[scalar-relativistic CCSD(T)] an isolated pair of neutral As and Re atoms, lowest electronic state found, classical scattering by the repulsive part of the potential, by centre-of-mass energy (remark: not checked against measurements): momentum-transfer cross section (at 100 eV) = 4.76 Å², momentum-transfer cross section (at 300 eV) = 3.04 Å², momentum-transfer cross section (at 1000 eV) = 1.71 Å²
[r²SCAN+rVV10] H-passivated Si(100)-2×1 surface made up of H–Si–Si–H dimers, band of the rock of CH2 bonded to C and Si (mixed with the rock of CH2 bonded to two C; one mode per cell) at the reacting site after the step Si-H* + Si(nPr)Cl3 → Si-Si(nPr)Cl2* + HCl, 1.2 nm² cell (remark: not checked against measurements; this method's intensities are noisy on Si and Ge, and weak ones by twofold or more; the product may have lower forms): infrared intensity (per cell, field normal to the surface) = 13 km/mol
[PBEsol on r²SCAN geometries] one additional Al atom in an H-free amorphous SiOC network with 9% C, charge 0, mean over cells' lowest sites (remark: not checked against measurements; the glass is a bond-switching model): solution energy (against bulk Al) = 0.98 eV, solution energy (against a free Al atom) = -2.83 eV
[rev-vdW-DF2//r²SCAN+rVV10] W (110), bare, reaction HfCl4 → HfCl3* + Cl* at a full inhibitor layer of acetylacetone (enol) (bound by Hacac → C5H7O2* + ½ H2; 2.7 per nm²), 1.48 nm² cell (remark: not checked against measurements): reaction energy (from the separated reactants to the adsorbed products) = -0.04 eV
[RPBE ΔSCF on r²SCAN+rVV10 geometries] bare (111)-oriented rhodium surface, surface Rh atom (bonded to 9 Rh, and to 2 C of the adsorbate; 0.2 Å above the adsorbate-free surface's top heavy atom; one of 2 alike) beside reacted MgCp2 (split into C5H5Mg (on Rh) and C5H5 (on Rh)), coverage 1.01 per nm² (remark: its lab check passed, but had no case like this; other products may be lower): core-level Rh 3d5/2 binding energy (from the Fermi level, calibrated to one measured line) = 307.13 eV, core-level Rh 3d5/2 binding-energy shift (relative to the substrate's own line) = -0.09 eV
[r²SCAN+rVV10] SiH3 adsorbed on the clean, buckled-dimer Ge(100)-p(2×2) surface, coverage 0.78 per nm², intact: net Bader charge on the adsorbate = 0.16 e, vacuum level shift on adsorption = -0.03 eV, magnitude of the adsorbate's Hirshfeld spin moment = 0.00 μB
[HSE06 (relaxed in HSE06)] F_O in amorphous In-Ga oxide (In:Ga = 3:1), at an O site originally bonded to In at 2.15 Å, In at 2.16 Å, In at 2.17 Å, In at 2.21 Å (remark: a learned potential made the glass; not checked against measurements; one site in one model): reaction energy of filling the O vacancy (negative if favourable) (from ½F2, charge 0 when empty and +1 when filled, Fermi level at the conduction band minimum) = -4.59 eV
[optB88-vdW//rev-vdW-DF2] SiH2Cl adsorbed on the Si-terminated CoSi2(111) surface precovered with 16.1 Si atoms/nm², 1.12 nm² cell (remark: the same calculation in rev-vdW-DF2 missed its lab check on clean surfaces): formation energy (against SiH4(g), HCl(g) and H2(g)) = -1.56 eV, change in adsorption energy from the clean surface (positive if weaker) = 0.16 eV
[scalar-relativistic r²SCAN] Tc + Ag system (two neutral atoms in free space), lowest electronic state found, classical scattering by the repulsive part of the potential, Ag striking Tc at rest, by laboratory energy (remark: not checked against measurements): nuclear stopping cross section (at 210 eV) = 508 eV Å², nuclear stopping cross section (at 631 eV) = 980 eV Å², nuclear stopping cross section (at 2102 eV) = 1900 eV Å², nuclear stopping cross section (at 6305 eV) = 3130 eV Å²
[r²SCAN+rVV10] clean Si0.75Ge0.25(001)-(2×1) surface of a layer commensurate with the silicon lattice (−1.0% in-plane strain), reaction SiH3CH3(g) → SiH2CH3* + H* (dissociative adsorption) at the two atoms of one dimer (bare Si and bare Si), 2.36 nm² cell (remark: one random arrangement of the alloy): Si-Si distance at the transition state (a bond that the reaction forms) = 2.78 Å, H-Si distance at the transition state (a bond that the reaction forms) = 1.59 Å, Si-H distance at the transition state (a bond that the reaction breaks) = 1.75 Å, lower bound on the transition state's imaginary frequency = 149 cm-1
[ωB97X-D3(BJ)] gaseous Ni(CO)2(PH3), name: dicarbonyl(phosphine)nickel: Ni-C distance (center to ligand) = 1.787 Å, Ni-P distance = 2.178 Å, C-Ni-C angle = 124 degrees, smallest C-Ni-P angle = 118 degrees, largest C-Ni-P angle = 119 degrees
[r²SCAN] O_i in amorphous InGaZnO4 generated with a cooling rate of 270 K/ps (remark: a learned potential made the glass; not checked against measurements, and a related check on crystals missed): standard deviation over sites of the transition level (0/-2) = 0.13 eV, standard deviation over sites of the transition level above valence band (0/-2) = 0.17 eV
[PBEsol ΔSCF on r²SCAN+rVV10 geometries] (111) surface of iridium with 25% of its fcc hollows occupied by oxygen in a 2×2 superstructure, N atom (bonded to 2 H and N, and to Ir of the surface) of intact adsorbed N2H4, coverage 0.98 per nm²: core-level N 1s binding energy (from the Fermi level, calibrated to one measured line) = 400.64 eV
[PBE0-D3(BJ)//ωB97X-D3(BJ)] vapor-phase elimination of atomic F from CoOF2 to give CoOF (remark: not checked against measurements): bond dissociation energy at 0 K = 2.59 eV
[rev-vdW-DF2 on r²SCAN+rVV10 geometries] ZrO2 in the amorphous state, one Ar atom, at one cell's lowest site, centred 2.11 Å from the nearest atom of the undisturbed glass, closest contact Ar to O 2.64 Å (remark: not checked against measurements; a learned potential made the glass; bonds of the glass change): solution energy (from the free gas, negative if bound) = 1.21 eV
[HSE] cubic carbon (Fd-3m, No. 227), point defect Cu_C, net spin 2 μB at charge +1 and 3 μB at charge 0 (remark: the spin is unsure; from an extrapolated curve; such barriers missed their lab check, and real ones can be far lower): classical capture barrier from the configuration-coordinate curves (hole capture at charge 0) = 0.68 eV
[HSE06-D3(BJ)//r²SCAN+rVV10] model SiOCH surface (methylated a-SiO2, 2.8 Si-CH3 and 1.4 OH per nm²) bearing O-MoOF3* formed from O-H* and MoOF4 with release of HF, reaction MoOF3* + H2 → MoHOF2* + HF, 1.45 nm² cell (remark: not checked against measurements; one patch of a glass that a learned potential made; the reference surface relaxed to a lower form; the slab may have a lower form): activation barrier (from the adsorbed state) = 1.60 eV, transition-state energy (relative to the separated reactants) = 1.49 eV, reaction energy (from the separated reactants to the adsorbed products) = 0.48 eV, reaction energy (from the separated reactants to the separated products) = 1.01 eV, desorption energy of the gaseous product = 0.53 eV
[rev-vdW-DF2] the reaction SiHCl2* → SiHCl* + Cl* on Si-terminated Mo5Si3(110) (remark: not checked against measurements): reaction energy (each species adsorbed separately) = -0.21 eV
[HSE06 ΔSCF on r²SCAN+rVV10 geometries] amorphous Al2O3 with 7.2 F per nm², F atom (bonded to Xe, and to Al of the surface) of intact adsorbed XeF2, coverage 0.90 per nm² (remark: not checked against measurements; one small patch, and a learned potential made the glass; the surface is metastable, as it has a lower form; at best metastable, as a reacted form is lower; less sure, as electrons probably drifted into a level that the hole pulls down): core-level F 1s binding-energy shift (relative to F bonded to Xe in gaseous XeF2) = 1.45 eV
[r²SCAN] amorphous indium gallium oxide with an atomic In:Ga ratio of 1:2, In atom (neighbours O at 2.10, 2.16, 2.18, 2.21, 2.23 and 2.45 Å; nearest metal Ga at 3.18 Å; 4.3 Å from the defect) at an O vacancy (charge +1; the missing O was bonded to 1 In and 2 Ga; nearest metals Ga at 1.8 Å, Ga at 2.0 Å, In at 2.3 Å, In at 3.3 Å and Ga at 3.5 Å) (remark: a learned potential made the glass; it may ionize in a larger cell; this form is never the stable one in HSE06): net s spin on the atom (in its PAW sphere) = 0.005 electrons, net p spin on the atom (in its PAW sphere) = 0.002 electrons, net d spin on the atom (in its PAW sphere) = 0.001 electrons
[HSE06-D3(BJ)//r²SCAN+rVV10] HfO2 (amorphous, bare surface), reaction MoO2Cl2 → MoO2Cl* + Cl* at a full inhibitor layer of (dimethylamino)trimethylsilane (bound by SiMe3(NMe2) → SiC3H9* + C2H6N*; 0.8 per nm²), 1.19 nm² cell (remark: not checked against measurements; one patch of a glass that a learned potential made): reaction energy (from the separated reactants to the adsorbed products) = -1.71 eV
[HSE06 on r²SCAN geometries] hexagonal zinc(II) oxide (P6_3mc, No. 186), 90° Shockley partial on (0001), Burgers vector 1/3⟨1-100⟩, line along ⟨11-20⟩, glide plane (0001), core structure: glide set, unreconstructed, dipole array with cores 15 Å apart (remark: the same calculation in r2SCAN missed its lab check; the cell has little or no gap, so it may not be converged; an electronic state is unsure): core energy above that of the lowest structure in r2SCAN (mean of the O and Zn cores) = 0.024 eV/Å
[r²SCAN] added Ir atom in a-TaB2, relaxed from the largest voids, mean over sites (remark: not checked against measurements; a learned potential made the glass): solution energy (against bulk Ir) = 0.25 eV
[r²SCAN+rVV10] α-PbO2-type TiO2 supercell of 8 formula units with 4 Ti replaced by Al and another 4 by Sb, lowest arrangement found, stress-free, space group P2/c (remark: not checked against measurements; the α-PbO2-type cell's phonons weren't tested): shortest lattice constant = 4.453 Å, middle lattice constant = 4.921 Å, longest lattice constant = 5.443 Å, volume per formula unit = 29.82 Å³, largest displacement from an ideal site = 0.13 Å